Computed values

harmonic transition-state theory on optB88-vdW//rev-vdW-DF2 gives the surface step CCHC(C)CHO* + O* → CCHC(C)CO* + OH* on the (10-11) face of ruthenium (remark: the same calculation in rev-vdW-DF2 missed its lab check on barriers) a log10 of the site-normalized forward rate constant in s⁻¹ at unit coverages, 200 °C of -3.5, a log10 of the site-normalized forward rate constant in s⁻¹ at unit coverages, 300 °C of -0.7, a log10 of the site-normalized forward rate constant in s⁻¹ at unit coverages, 400 °C of 1.3 and a log10 of the reverse rate constant in s⁻¹ at 300 °C, per site at unit coverages of 4.6.